First-principles data

SnEt4 adsorbed on hydroxylated α-Al2O3(0001), with 15.3 bridging OH per nm² (coverage 0.73 per nm², intact) was studied in r²SCAN+rVV10, where its shortest nonbonded H···H distance between adsorbate and surface equals 1.90 Å.
NiCp2 adsorbed on α-cristobalite SiO2(101) with 2.4 OSiMe3 and 2.4 OH per nm² (coverage 0.61 per nm², intact) was studied in r²SCAN+rVV10 (remark: one of several forms of this termination; at best metastable, as a reacted form is lower in r2SCAN+rVV10), where its shortest nonbonded H···H distance between adsorbate and surface equals 2.24 Å and its largest Δr(Ni–C) upon adsorption equals 0.014 Å.
SiMe4 adsorbed on β-Si3N4(0001) with 6.0 F and 6.0 NH per nm² (coverage 0.67 per nm², intact) was studied in r²SCAN+rVV10, where its shortest nonbonded H···H distance between adsorbate and surface equals 2.21 Å.
Within r²SCAN+rVV10, Hf(NEtMe)4 adsorbed on TiN(111), with a full layer of NH in the places of the next N (coverage 0.68 per nm², intact) (remark: an idealized termination) is found to have a shortest nonbonded H···H distance between adsorbate and surface of 2.04 Å, a largest Δr(Hf–N) upon adsorption of -0.014 Å and a largest Δr(C–H) upon adsorption of 0.010 Å.